Relaxed structures from a DFT study of these cases:
- an O vacancy with 2 N in place of 2 O beside it near the interface of amorphous SiO2 on β-Ga2O3(-201)
- an O vacancy near the interface of amorphous SiO2 on β-Ga2O3(-201)

They can include metastable forms and reference structures, such as a clean host or a free molecule. Learned potentials proposed many of the starting structures, and made any amorphous part.

A periodic cell (Ga60N2O153Si33), relaxed in r2SCAN:
248
Lattice="10.5862 0 0 0.3246 10.5813 0 0 0 27.0751" pbc="T T T"
Ga 8.047 0.68 0.389
Ga 4.127 6.929 0.379
Ga 10.343 2.941 0.653
Ga 1.812 4.837 0.702
O 9.849 1.162 0.829
O 3.561 5.245 0.882
O 5.88 7.279 0.88
O 8.103 9.486 0.915
O 8.959 6.524 1.012
O 1.511 3.086 1.105
O 2.098 0.355 1.221
Ga 6.423 8.94 1.328
O 10.774 8.912 1.276
O 7.004 1.746 1.405
O 6.361 4.562 1.427
O 3.076 8.098 1.418
O 4.179 2.472 1.476
O 5.188 10.218 1.516
O 9.149 3.917 1.571
O 0.88 6.073 1.665
Ga 4.631 4.183 2.215
Ga 0.23 0.168 2.287
Ga 5.385 1.314 2.336
Ga 7.511 3.338 2.304
Ga 6.673 6.192 2.276
Ga 9.076 8.595 2.324
Ga 2.547 2.201 2.423
Ga 1.5 7.643 2.443
Ga 3.58 9.711 2.43
Ga 9.753 5.544 2.516
O 7.265 8.092 2.972
O 0.856 1.627 3.312
O 5.155 5.793 3.347
O 1.752 9.421 3.334
O 9.598 10.171 3.278
O 5.857 2.988 3.443
O 3.05 3.777 3.408
O 8.019 5.397 3.417
O 10.094 7.38 3.401
O 3.554 0.846 3.452
O 6.448 0.203 3.616
O 8.604 2.383 3.658
O 0.204 4.474 3.714
O 4.612 8.645 3.659
O 2.381 6.633 3.774
Ga 8.101 0.719 4.19
Ga 10.298 2.786 4.212
Ga 1.909 4.92 4.233
Ga 4.112 6.975 4.229
Ga 6.267 9.152 4.245
Ga 1.611 9.564 5.23
Ga 3.505 1.066 5.297
Ga 5.679 3.228 5.251
Ga 7.847 5.364 5.258
Ga 10.002 7.458 5.279
O 5.187 1.552 5.843
O 7.365 3.701 5.848
O 1.096 7.908 5.828
O 3.296 9.97 5.82
O 9.538 5.78 5.857
O 8.817 8.697 5.934
O 0.136 0.186 6.02
O 4.496 4.414 6.009
O 6.662 6.577 5.971
O 7.984 0.873 6.057
O 2.34 2.266 6.056
O 10.176 2.945 6.083
O 1.741 5.05 6.088
O 3.917 7.184 6.07
O 6.106 9.326 6.052
Ga 5.106 5.963 7.031
Ga 7.284 8.116 7.04
Ga 6.202 0.537 7.11
Ga 0.794 1.688 7.095
Ga 8.399 2.617 7.076
Ga 2.986 3.804 7.069
Ga 10.588 4.701 7.103
Ga 2.138 6.825 7.064
Ga 4.307 8.951 7.097
Ga 9.488 10.188 7.053
O 4.954 10.509 8.042
O 9.599 1.374 8.122
O 6.856 2.078 8.128
O 1.228 3.436 8.114
O 9.013 4.146 8.142
O 3.352 5.568 8.062
O 0.601 6.248 8.105
O 5.55 7.729 8.051
O 2.745 8.355 8.076
O 7.736 9.852 8.054
O 6.116 4.89 8.235
O 8.363 7.041 8.182
O 1.803 0.616 8.342
O 4.013 2.759 8.344
O 10.504 9.111 8.288
Ga 7.787 5.403 8.71
Ga 3.506 1.067 8.945
Ga 10.019 7.44 8.877
Ga 1.609 9.528 8.927
Ga 5.677 3.242 8.954
Ga 3.249 5.75 9.894
Ga 5.409 7.975 9.913
Ga 7.584 9.98 9.925
Ga 9.468 1.499 9.98
Ga 1.258 3.48 9.969
O 4.912 6.275 10.403
O 7.156 8.264 10.393
O 6.075 0.643 10.523
O 4.187 9.194 10.458
O 9.273 10.395 10.51
O 0.589 1.906 10.592
O 2.871 4.082 10.584
O 7.693 5.495 10.564
O 3.292 1.351 10.746
O 10.676 4.744 10.693
O 2.163 6.996 10.663
O 9.9 7.417 10.732
O 5.723 3.534 10.827
O 1.367 9.581 10.785
N 8.475 2.555 11.28
Ga 8.971 4.348 11.287
Ga 0.714 6.304 11.598
Ga 5.788 5.295 11.699
Ga 8.106 7.24 11.738
Ga 2.864 8.576 11.687
Ga 4.449 0.101 11.811
Ga 6.629 1.941 11.752
Ga 10.304 9.368 11.79
Ga 1.611 0.873 11.923
Ga 3.795 3.043 11.981
O 5.913 9.49 12.621
O 5.001 1.793 12.676
O 9.037 5.622 12.686
O 6.565 6.651 12.688
O 8.799 8.742 12.694
O 3.09 10.201 12.662
O 10.5 0.451 12.784
O 0.81 7.799 12.843
Ga 9.24 1.78 12.915
O 2.169 2.469 12.881
O 4.426 4.666 12.902
O 3.863 7.554 12.902
O 1.695 5.293 12.958
O 7.61 1.015 13.265
Ga 7.508 9.822 13.56
O 9.864 3.506 13.657
Ga 1.156 3.689 13.716
Ga 3.361 6.008 13.673
Ga 5.612 7.955 13.765
Si 9.142 5.075 14.25
Si 0.621 7.47 14.426
O 10.054 6.374 14.796
O 6.892 8.759 14.854
O 0.649 8.948 15.045
O 1.949 6.679 15.088
N 7.909 4.701 15.237
O 4.733 7.002 15.231
O 0.975 4.082 15.494
O 9.403 10.489 15.835
O 7.518 2.041 15.914
Si 7.177 3.602 16.145
O 3.273 4.907 16.145
Si 1.71 5.362 16.091
Si 0.351 10.032 16.185
O 1.015 0.754 16.338
O 5.579 3.669 16.39
Si 7.944 0.692 16.669
O 3.167 2.411 16.672
Si 4.74 7.641 16.704
Si 4.065 3.726 16.926
O 3.795 8.985 16.895
O 6.961 10.504 17.185
O 6.222 7.981 17.31
Si 1.981 1.567 17.389
O 0.916 5.932 17.359
O 0.454 9.172 17.535
O 4.072 6.7 17.882
O 8.764 1.177 17.991
O 7.832 3.723 17.965
Si 6.557 9.285 18.181
O 2.792 0.559 18.334
O 1.115 2.524 18.382
Si 3.645 9.627 18.392
O 4.13 4.165 18.504
O 9.002 5.966 18.517
O 6.28 5.715 18.738
Si 10.627 6.009 18.71
Si 8.273 2.371 18.916
Si 4.664 5.65 18.936
Si 7.724 5.121 18.982
O 5.165 9.616 19.006
Si 0.843 8.859 19.06
O 7.832 9.077 19.181
O 2.45 8.914 19.259
O 0.389 7.369 19.464
O 6.86 2.066 19.628
O 0.502 4.782 19.62
Si 0.49 3.181 19.722
O 9.521 2.725 19.845
O 10.434 9.846 19.895
Si 8.88 9.552 20.329
O 4.242 6.02 20.44
O 7.788 4.636 20.512
O 8.02 0.311 21.043
Si 6.819 1.373 21.11
O 1.217 2.87 21.105
O 5.409 0.638 21.331
O 8.969 8.396 21.447
O 3.2 10.129 21.722
O 3.47 2.174 22.012
Si 7.202 4.187 21.981
Si 4.311 5.505 21.983
Si 4.01 0.675 22.143
O 7.213 2.566 22.134
O 5.651 4.603 22.105
Si 2.268 3.201 22.289
O 2.948 4.666 22.267
O 0.787 8.672 22.613
Si 9.73 8.567 22.868
Si 2.08 9.647 22.86
O 4.437 6.726 23.022
O 8.171 4.883 23.062
O 1.139 0.473 23.326
O 9.203 9.963 23.528
O 4.366 0.478 23.707
O 1.493 2.987 23.712
O 9.226 7.274 23.695
O 3.006 9.06 24.041
Si 8.194 6.094 24.154
Si 0.915 1.637 24.401
O 6.659 6.495 24.356
Si 5.178 7.118 24.435
O 5.518 8.716 24.543
Si 4.342 9.797 24.639
O 9.914 1.583 24.719
Si 8.965 0.243 24.899
O 8.714 5.596 25.584
O 7.665 0.756 25.673
O 4.22 6.739 25.654
O 1.678 1.357 25.811
O 9.919 9.727 25.923
O 4.07 10.344 26.137
O 10.726 7.238 26.256
O 1.78 9.325 26.348
Si 2.256 0.106 26.68
O 0.191 4.655 26.704
Si 9.763 6 26.736
Si 0.331 8.767 26.702

A periodic cell (Ga60N2O153Si33, charge +1, net moment 1 μB), relaxed in r2SCAN:
248
Lattice="10.5862 0 0 0.3246 10.5813 0 0 0 27.0751" pbc="T T T"
Ga 7.99 0.628 0.353
Ga 4.077 6.875 0.383
Ga 10.272 2.911 0.634
Ga 1.758 4.788 0.701
O 9.781 1.129 0.822
O 3.504 5.195 0.898
O 5.818 7.214 0.923
O 8.044 9.432 0.887
O 8.954 6.532 1.012
O 1.426 3.055 1.139
O 2.052 0.355 1.227
Ga 6.371 8.883 1.32
O 10.739 8.909 1.256
O 6.939 1.674 1.394
O 3.01 8.045 1.414
O 4.108 2.414 1.479
O 6.293 4.511 1.455
O 5.124 10.149 1.517
O 9.073 3.876 1.565
O 0.827 6.009 1.689
Ga 4.559 4.119 2.222
Ga 0.149 0.12 2.273
Ga 5.316 1.248 2.323
Ga 7.442 3.267 2.287
Ga 6.588 6.137 2.325
Ga 9.023 8.518 2.278
Ga 2.472 2.131 2.421
Ga 1.438 7.59 2.438
Ga 3.511 9.654 2.422
Ga 9.683 5.489 2.51
O 7.206 8.044 2.978
O 0.779 1.558 3.326
O 1.683 9.362 3.333
O 9.522 10.101 3.269
O 5.784 2.91 3.443
O 2.982 3.706 3.426
O 7.957 5.353 3.44
O 5.081 5.715 3.391
O 10.035 7.328 3.4
O 3.479 0.78 3.459
O 6.361 0.148 3.633
O 8.518 2.322 3.664
O 10.696 4.419 3.734
O 4.532 8.588 3.674
O 2.3 6.58 3.79
Ga 8.026 0.648 4.177
Ga 10.217 2.719 4.206
Ga 1.826 4.858 4.21
Ga 4.031 6.918 4.233
Ga 6.194 9.088 4.246
Ga 5.594 3.123 5.242
Ga 1.515 9.487 5.219
Ga 3.399 0.99 5.296
Ga 7.769 5.263 5.279
Ga 9.923 7.368 5.267
O 3.19 9.897 5.844
O 5.078 1.464 5.875
O 7.269 3.603 5.881
O 9.447 5.706 5.898
O 1.009 7.832 5.851
O 0.033 0.093 6.036
O 6.581 6.481 5.982
O 8.727 8.569 5.98
O 7.878 0.765 6.063
O 2.221 2.186 6.051
O 10.067 2.854 6.085
O 4.442 4.301 6.067
O 1.65 4.968 6.079
O 3.835 7.095 6.08
O 6.014 9.228 6.067
Ga 2.862 3.72 7.047
Ga 5.043 5.87 7.038
Ga 2.062 6.73 7.05
Ga 6.09 0.405 7.105
Ga 0.678 1.61 7.096
Ga 8.3 2.502 7.086
Ga 10.487 4.599 7.101
Ga 7.205 7.975 7.063
Ga 4.218 8.863 7.084
Ga 9.382 10.092 7.052
O 9.467 1.272 8.149
O 1.089 3.356 8.129
O 3.26 5.465 8.052
O 0.537 6.129 8.136
O 5.449 7.629 8.051
O 2.68 8.249 8.115
O 7.62 9.712 8.068
O 4.846 10.406 8.095
O 6.742 1.941 8.165
O 8.933 4.007 8.175
O 1.69 0.547 8.341
O 3.859 2.668 8.326
O 6.088 4.848 8.29
O 8.242 6.884 8.3
O 10.404 8.996 8.264
Ga 5.536 3.182 8.786
Ga 9.936 7.326 8.84
Ga 7.774 5.217 8.907
Ga 1.502 9.447 8.86
Ga 3.381 0.987 8.963
Ga 3.056 5.602 9.868
Ga 5.252 7.801 9.885
Ga 7.487 9.767 9.926
Ga 9.289 1.394 10.023
Ga 0.984 3.429 9.988
O 4.736 6.111 10.377
O 6.982 8.081 10.436
O 9.171 10.245 10.426
O 0.397 1.824 10.619
O 2.635 3.957 10.581
O 5.95 0.297 10.71
O 5.516 3.382 10.678
O 2.008 6.834 10.723
O 9.789 7.356 10.717
O 4.186 9.024 10.663
O 1.307 9.497 10.713
O 3.176 1.225 10.78
O 10.364 4.629 10.803
O 7.638 5.212 10.81
Ga 6.365 1.903 11.513
N 8.213 2.269 11.469
Ga 5.659 5.097 11.596
Ga 0.477 6.227 11.624
Ga 7.976 7.075 11.688
Ga 2.682 8.467 11.693
Ga 10.217 9.238 11.68
Ga 1.481 0.755 11.918
Ga 3.581 2.835 11.94
Ga 8.913 4.082 11.856
Ga 4.724 10.47 11.983
O 8.633 8.707 12.537
O 6.367 6.457 12.638
O 10.37 0.222 12.709
O 4.934 1.667 12.667
O 2.986 10.08 12.686
O 4.249 4.477 12.792
O 0.807 7.875 12.812
O 2.009 2.337 12.918
O 1.377 5.13 12.886
O 3.683 7.362 12.888
O 8.988 5.925 12.993
Ga 9.039 1.429 13.075
O 5.806 9.393 13.239
Ga 3.032 5.76 13.314
O 9.705 3.159 13.404
Ga 0.886 3.527 13.729
Ga 5.382 7.645 13.691
Ga 7.56 9.464 13.821
O 7.779 0.596 14.253
Si 8.604 6.576 14.503
Si 0.812 7.818 14.45
O 7.48 7.747 14.625
O 1.887 6.643 14.926
O 9.986 7.276 15.018
O 1.252 9.252 14.994
O 4.8 7.197 15.343
O 0.973 4.101 15.447
N 8.052 5.291 15.497
O 9.636 0.3 15.717
O 7.777 2.564 15.696
Si 1.679 5.407 16.028
Si 8.178 0.974 16.095
Si 0.817 10.312 16.14
O 3.253 5.096 16.236
O 1.495 0.996 16.327
Si 7.325 3.981 16.26
O 5.731 4.13 16.331
O 6.959 0.01 16.67
O 3.541 2.62 16.718
Si 4.871 7.899 16.756
O 3.976 9.272 16.903
Si 4.233 4.043 16.957
O 6.419 8.235 17.164
O 0.855 6.012 17.256
Si 2.323 1.834 17.439
O 0.794 9.412 17.468
O 8.747 1.446 17.64
Si 6.867 9.593 17.913
O 7.884 3.983 17.956
O 4.251 6.989 17.966
O 1.386 2.81 18.336
Si 3.925 9.93 18.402
O 3.07 0.86 18.468
O 4.362 4.436 18.531
O 9.123 6.194 18.633
Si 8.37 2.49 18.743
Si 10.76 6.193 18.704
O 5.524 9.983 18.808
O 6.442 6.04 18.871
O 8.139 9.377 18.911
Si 4.819 5.925 19.018
Si 1.128 9.072 19.003
Si 7.847 5.341 19.076
O 2.734 9.17 19.25
O 0.681 7.56 19.346
O 6.993 2.169 19.523
O 9.663 2.844 19.62
O 0.622 4.967 19.627
Si 0.623 3.357 19.66
O 10.664 10.026 19.825
Si 9.089 9.732 20.187
O 7.902 4.715 20.538
O 4.301 6.217 20.502
O 8.14 0.43 20.944
Si 6.914 1.47 21.009
O 1.279 2.981 21.067
O 5.483 0.773 21.269
O 9.117 8.533 21.276
O 3.291 10.219 21.729
Si 7.254 4.258 21.98
Si 4.356 5.603 22.011
Si 4.112 0.759 22.144
O 3.511 2.24 22.076
O 7.272 2.64 22.069
O 5.706 4.7 22.07
Si 2.305 3.278 22.29
O 3.004 4.738 22.26
O 0.86 8.758 22.567
Si 9.793 8.647 22.755
Si 2.15 9.734 22.842
O 8.207 4.926 23.082
O 4.465 6.802 23.071
O 1.192 0.551 23.315
O 9.232 10.011 23.455
O 9.253 7.342 23.55
O 4.522 0.492 23.684
O 1.482 3.063 23.692
O 3.059 9.15 24.039
Si 8.235 6.189 24.108
O 6.704 6.594 24.327
Si 0.909 1.707 24.384
Si 5.206 7.162 24.488
O 9.907 1.602 24.693
O 5.52 8.752 24.705
Si 4.387 9.879 24.661
Si 8.973 0.248 24.855
O 8.752 5.72 25.546
O 7.662 0.737 25.634
O 4.248 6.683 25.672
O 1.63 1.439 25.825
O 9.91 9.701 25.868
O 4.053 10.49 26.123
O 10.794 7.238 26.282
O 1.781 9.384 26.335
Si 2.231 0.181 26.671
O 0.144 4.637 26.704
Si 9.78 6.03 26.733
Si 0.344 8.787 26.678

A periodic cell (Ga60N2O153Si33, charge +1, net moment 1 μB), relaxed in r2SCAN:
248
Lattice="10.5862 0 0 0.3246 10.5813 0 0 0 27.0751" pbc="T T T"
Ga 7.996 0.581 0.352
Ga 4.096 6.822 0.389
Ga 10.276 2.88 0.603
Ga 1.773 4.747 0.685
O 9.779 1.103 0.823
O 3.517 5.145 0.902
O 5.835 7.163 0.929
O 8.056 9.382 0.872
O 8.982 6.528 1.014
O 2.048 0.332 1.232
O 1.417 3.029 1.153
O 10.763 8.883 1.242
Ga 6.387 8.834 1.311
O 6.933 1.625 1.378
O 6.298 4.465 1.442
O 3.025 7.997 1.401
O 4.102 2.359 1.462
O 9.072 3.853 1.527
O 5.129 10.094 1.489
O 0.838 5.975 1.662
Ga 4.568 4.059 2.211
Ga 9.044 8.457 2.247
Ga 0.153 0.081 2.254
Ga 5.314 1.194 2.302
Ga 7.447 3.219 2.252
Ga 6.6 6.087 2.323
Ga 2.471 2.079 2.411
Ga 1.455 7.542 2.422
Ga 3.528 9.599 2.401
Ga 9.694 5.45 2.493
O 7.225 7.995 2.972
O 9.528 10.05 3.241
O 0.788 1.506 3.32
O 1.714 9.304 3.306
O 3.49 0.716 3.446
O 5.78 2.852 3.419
O 2.997 3.644 3.425
O 7.975 5.318 3.429
O 5.098 5.654 3.389
O 10.066 7.288 3.389
O 6.36 0.089 3.609
O 8.519 2.276 3.609
O 10.711 4.376 3.696
O 4.546 8.539 3.675
O 2.315 6.527 3.78
Ga 8.028 0.604 4.128
Ga 10.212 2.682 4.153
Ga 1.839 4.802 4.189
Ga 4.051 6.861 4.218
Ga 6.218 9.028 4.241
Ga 5.593 3.07 5.216
Ga 1.562 9.405 5.171
Ga 3.436 0.908 5.278
Ga 7.782 5.217 5.272
Ga 9.945 7.306 5.251
O 7.274 3.546 5.823
O 1.029 7.78 5.848
O 0.073 0.008 5.946
O 5.101 1.4 5.855
O 9.472 5.647 5.869
O 3.204 9.833 5.872
O 7.9 0.709 6.011
O 2.261 2.101 6.045
O 10.073 2.797 6.024
O 6.6 6.437 5.982
O 8.741 8.499 5.969
O 4.444 4.237 6.053
O 1.657 4.895 6.055
O 3.862 7.028 6.066
O 6.04 9.178 6.069
Ga 9.409 10.021 6.948
Ga 0.69 1.549 6.97
Ga 8.297 2.46 7.043
Ga 5.08 5.792 7.038
Ga 2.087 6.64 6.986
Ga 6.104 0.348 7.094
Ga 2.872 3.647 7.05
Ga 10.49 4.548 7.097
Ga 7.228 7.916 7.1
Ga 4.272 8.787 7.062
O 9.559 1.144 7.989
O 3.261 5.391 8.014
O 6.771 1.87 8.112
O 1.073 3.275 8.097
O 8.917 3.955 8.092
O 0.568 6.122 8.107
O 5.47 7.579 8.053
O 2.749 8.112 8.127
O 7.647 9.692 8.073
O 4.828 10.357 8.104
O 3.874 2.596 8.322
O 6.112 4.763 8.269
O 8.276 6.828 8.287
O 10.41 8.991 8.302
O 1.579 0.481 8.425
Ga 5.572 3.092 8.78
Ga 1.585 9.275 8.834
Ga 7.811 5.154 8.948
Ga 9.944 7.275 8.873
Ga 3.344 0.938 8.974
Ga 10.058 0.733 9.672
Ga 2.992 5.568 9.801
Ga 5.205 7.829 9.888
Ga 7.487 9.862 9.936
Ga 0.839 3.495 9.967
O 4.644 6.14 10.355
O 6.919 8.187 10.428
O 2.56 3.929 10.533
O 10.26 4.731 10.54
O 9.155 10.338 10.539
O 0.405 1.845 10.708
O 5.583 3.311 10.65
O 7.466 5.387 10.733
O 9.751 7.399 10.744
O 4.091 9.034 10.669
O 1.213 9.459 10.666
O 6.015 0.384 10.827
O 3.162 1.195 10.782
O 2.017 6.656 10.973
Ga 5.703 5.102 11.475
Ga 0.219 6.065 11.656
Ga 7.854 7.06 11.651
Ga 6.268 1.951 11.755
Ga 2.588 8.497 11.773
Ga 10.145 9.156 11.777
Ga 3.537 2.823 11.863
Ga 4.664 10.457 12.011
Ga 1.44 0.817 12.054
O 4.202 4.484 12.589
O 8.512 8.683 12.557
O 10.323 0.194 12.739
O 4.769 1.639 12.749
N 7.771 2.595 12.66
Ga 2.895 5.762 12.674
O 6.281 6.452 12.662
O 2.903 10.098 12.719
O 0.724 7.935 12.871
O 2.047 2.356 12.961
O 1.218 5.106 12.958
O 3.573 7.389 12.954
O 8.969 5.964 13.055
O 5.691 9.348 13.245
Ga 9.089 1.301 13.477
Ga 8.527 4.136 13.601
Ga 5.263 7.586 13.745
O 9.928 2.934 13.86
Ga 1.06 3.519 13.932
Ga 7.426 9.4 13.861
O 7.666 0.462 14.44
Si 0.735 7.898 14.523
Si 8.525 6.627 14.611
O 7.359 7.739 14.708
O 1.78 6.774 15.02
O 1.152 9.364 15.038
O 9.87 7.409 15.086
N 8.098 5.078 15.235
O 4.733 7.284 15.429
O 1.116 4.161 15.595
O 9.626 0.525 15.694
O 7.606 2.537 15.774
Si 1.72 5.554 16.094
Si 8.09 0.994 16.207
Si 0.777 10.45 16.173
Si 7.296 4.037 16.274
O 1.496 1.101 16.364
O 5.715 4.257 16.404
O 3.273 5.283 16.402
O 3.526 2.752 16.756
Si 4.819 7.977 16.833
O 6.905 0.071 16.863
Si 4.224 4.168 17.036
O 3.938 9.363 16.966
O 6.373 8.286 17.243
O 0.813 6.085 17.312
Si 2.323 1.95 17.479
O 0.67 9.584 17.518
O 8.758 1.506 17.695
O 7.887 4.07 17.964
Si 6.8 9.614 18.046
O 4.214 7.106 18.083
O 1.386 2.906 18.399
O 3.084 0.971 18.496
Si 3.873 10.018 18.462
O 4.372 4.511 18.624
O 9.089 6.274 18.663
Si 10.729 6.282 18.747
Si 8.38 2.576 18.774
O 6.42 6.129 18.939
O 5.453 9.994 18.93
Si 1.042 9.191 19.036
O 8.077 9.377 19.025
Si 7.82 5.417 19.11
Si 4.796 6.013 19.095
O 2.641 9.301 19.281
O 0.615 7.673 19.366
O 7.008 2.245 19.555
O 9.663 2.934 19.659
Si 0.62 3.462 19.712
O 0.592 5.073 19.699
O 10.594 10.119 19.901
Si 9.036 9.772 20.273
O 7.881 4.769 20.562
O 4.271 6.291 20.578
O 8.066 0.458 21.029
Si 6.888 1.547 21.035
O 1.28 3.078 21.118
O 5.431 0.899 21.252
O 9.111 8.55 21.332
O 3.277 10.299 21.749
Si 7.241 4.316 22.006
O 7.258 2.702 22.106
O 5.696 4.76 22.119
Si 4.348 5.666 22.074
Si 4.102 0.828 22.174
O 3.48 2.301 22.199
Si 2.283 3.353 22.362
O 2.997 4.807 22.357
O 0.88 8.793 22.591
Si 9.818 8.665 22.789
Si 2.156 9.786 22.864
O 8.212 4.978 23.097
O 4.489 6.877 23.115
O 1.182 0.589 23.362
O 9.251 10.033 23.47
O 9.3 7.364 23.604
O 4.591 0.487 23.677
O 1.432 3.121 23.748
O 3.084 9.198 24.045
Si 8.258 6.224 24.135
Si 0.876 1.75 24.417
O 6.739 6.662 24.361
Si 5.229 7.193 24.536
O 9.874 1.634 24.725
Si 4.406 9.922 24.681
O 5.51 8.777 24.827
Si 8.971 0.256 24.87
O 7.647 0.707 25.643
O 8.764 5.717 25.565
O 4.27 6.638 25.686
O 1.577 1.472 25.869
O 9.932 9.709 25.873
O 3.719 0.004 26.113
O 0.234 7.23 26.271
O 1.805 9.39 26.326
Si 2.22 0.205 26.671
O 0.165 4.617 26.684
Si 9.813 6.02 26.732
Si 0.37 8.781 26.663
